[HSE06 ΔSCF on r2SCAN+rVV10 geometries] clean monoclinic HfO2(-111) surface, I atom (in I3Ti; bonded to Ti, and to Hf of the surface) of reacted TiI4 (split into I3Ti (on Hf and O) and I (on Hf)), areal coverage of 0.76 per square nanometer (remark: not checked against measurements; other products may be lower): core-level I 3d5/2 binding-energy shift (relative to I bonded to Ti in gaseous titanium tetraiodide) = -1.36 eV
[r2SCAN ΔSCF on r2SCAN+rVV10 geometries] clean monoclinic ZrO2(-111) surface, I atom (bonded to Si, and to Zr of the surface) of intact adsorbed SiH2I2, areal coverage of 0.75 per square nanometer (remark: not checked against measurements; partly dissociated, with a bond stretched by over 18%; at best metastable, as a reacted form is lower): core-level I 3d5/2 binding-energy shift (relative to I bonded to Si in gaseous SiH2I2) = -1.60 eV, initial-state part of the I 3d5/2 shift (relative to I bonded to Si in gaseous SiH2I2) = -0.31 eV, final-state (screening) part of the I 3d5/2 shift (relative to I bonded to Si in gaseous SiH2I2) = -1.29 eV
[r2SCAN ΔSCF on r2SCAN+rVV10 geometries] uncovered (111) face of CoSi2 with a terminal silicon–cobalt–silicon trilayer, I atom (bonded to Si, and to Co of the surface) of intact adsorbed SiI4, areal coverage of 0.91 per square nanometer (remark: not checked against measurements; at best metastable, as a reacted form is lower): core-level I 3d5/2 binding-energy shift (relative to I bonded to Si in gaseous SiI4, after adding the adsorbate-free surface's work function) = -1.16 eV, initial-state part of the I 3d5/2 shift (relative to I bonded to Si in gaseous SiI4, after adding the adsorbate-free surface's work function) = 1.47 eV, final-state (screening) part of the I 3d5/2 shift (relative to I bonded to Si in gaseous SiI4, after adding the adsorbate-free surface's work function) = -2.63 eV